Simulation summary

[HSE06+D3(BJ)] Hf3TiSe8 (P-3m1), As substituting for Se (site 3 of 4), 1 in 24: energy of substitution = 1.84 eV
[DFT-HSE06] tetragonal intermetallic RhSn2 (No. 140), In_{Sn} defect, on 1 of 16 sublattice sites: energy of substitution = -0.06 eV
[DFT-PBEsol] Cu3Au-type Pd3Sn, Ca_{Pd} defect, on 1 of 24 sublattice sites (remark: doubtful): energy of substitution = 0.03 eV
[r2SCAN+rVV10+SOC] monoclinic gallium aluminum antimonide (Ga5AlSb6) (No. 6), As_{Sb} defect (site 5 of 6), on 1 of 12 sublattice sites (remark: doubtful: it includes the strain energy of another functional's geometry): energy of substitution = -0.24 eV
[DFT-HSE06] monoclinic yttrium scandium indium nitride (YSc4In3N8) (No. 6), C_{N} defect (site 5 of 8), on 1 of 16 sublattice sites (remark: doubtful: it includes the strain energy of another functional's geometry): energy of substitution = 3.87 eV
[DFT-HSE06] rhombohedral lanthanum aluminium oxide (No. 167), B_{Al} defect, on 1 of 8 sublattice sites (remark: doubtful: it includes the strain energy of another functional's geometry): energy of substitution = 4.04 eV
[LAK] monoclinic ordered Ge0.6Si0.4 (No. 15), Ga_{Ge} defect (site 1 of 3), on 1 of 18 sublattice sites (remark: doubtful: it includes the strain energy of another functional's geometry): energy of substitution = 0.49 eV
[DFT-HSE06] cubic molybdenum copper selenide (MoCu3Se4) (No. 215), Cl_{Se} defect, on 1 of 16 sublattice sites: energy of substitution = 0.68 eV
[DFT-PBEsol] rhombohedral Mn5Al8, Ru_{Al} defect (next to 8 Al and 3 Mn), on 1 of 16 sublattice sites (remark: doubtful): energy of substitution = -0.44 eV
[mBEEF] orthorhombic-II hafnium(IV) oxide, Ag_{Hf} defect, on 1 of 8 sublattice sites (remark: doubtful: it includes the strain energy of another functional's geometry): energy of substitution = 12.85 eV
[DFT-r2SCAN] monoclinic WAs2 (tungsten diarsenide) (No. 12), Zn_{W} defect, on 1 of 12 sublattice sites: energy of substitution = 1.09 eV
[DFT-PBEsol] tetragonal ordered In0.25Al0.75P (No. 115), Ga_{Al} defect (site 1 of 2), on 1 of 12 sublattice sites: energy of substitution = 0.38 eV